First-principles data

amorphous Hf84Zr16 oxide
functional: r2SCAN+rVV10
remark: a learned potential made the glass
density: 8.853 g/cm³
Young's modulus: 149 GPa
mean coordination of the cations: 6.52
mean bond length: 2.111 Å
formation energy: -3.71 eV/atom

amorphous Ge28Si17Te29Se26
functional: r2SCAN with HSE06's shift
remark: a learned potential made the glass; this method failed a lab check: Tauc gap, between like materials
calculated Tauc gap: 0.891 eV

melt-quenched amorphous carbon-hydrogen (59 at.% C and 41 at.% H, ρ = 2.215 g/cm³)
functional: r2SCAN+rVV10
remark: a learned potential made the glass
Young's modulus: 266 GPa
mean coordination: 3.58
mean bond length: 1.493 Å
formation energy: 0.205 eV/atom
pressure: 17 GPa

melt-quenched amorphous hafnium yttrium zirconium oxynitride (Y/(Hf+Y+Zr) = 0.31, Zr/(Hf+Y+Zr) = 0.24, N/(N+O) = 0.5)
functional: r2SCAN+rVV10
remark: a learned potential made the glass
density: 7.361 g/cm³
Young's modulus: 144 GPa
mean coordination of the cations: 5.77
mean bond length: 2.200 Å
formation energy: -2.70 eV/atom

melt-quenched amorphous Al$_{0.36}$La$_{0.36}$Si$_{0.28}$O$_{1.64}$
functional: DFT-r2SCAN
remark: a learned potential made the glass
formation energy: -3.317 eV/atom

amorphous Ga18Ge9Te66S7
functional: r2SCAN with HSE06's shift
remark: a learned potential made the glass; this method failed a lab check: Tauc gap, between like materials
calculated Tauc gap: 0.760 eV

melt-quenched amorphous Se$_{0.43}$Ge$_{0.38}$As$_{0.19}$
functional: r2SCAN with HSE06's shift
remark: a learned potential made the glass
refractive index at 1550 nm: 3.373

amorphous Zn75Si17Sn8 oxide
functional: r2SCAN with HSE06's shift
remark: a learned potential made the glass
refractive index at 633 nm: 1.890

melt-quenched amorphous Zr$_{0.62}$Al$_{0.2}$Ge$_{0.18}$O$_{1.9}$
functional: r2SCAN with HSE06's shift
remark: a learned potential made the glass
calculated Tauc gap: 5.31 eV
refractive index at 633 nm: 2.045

melt-quenched amorphous zirconium hafnium oxynitride (Hf/(Zr+Hf) = 0.44, N/(N+O) = 0.23)
functional: r2SCAN with HSE06's shift
remark: a learned potential made the glass
calculated Tauc gap: 3.75 eV
refractive index at 633 nm: 2.315

melt-quenched amorphous Se$_{0.54}$Ge$_{0.3}$Ga$_{0.09}$Si$_{0.07}$
functional: a learned potential
density: 4.417 g/cm³
number density: 36.60 atoms/nm³
mean coordination: 3.023

melt-quenched amorphous Si$_{0.69}$Ca$_{0.31}$O$_{1.69}$
functional: r2SCAN with HSE06's shift
remark: a learned potential made the glass
calculated Tauc gap: 6.40 eV
refractive index at 633 nm: 1.555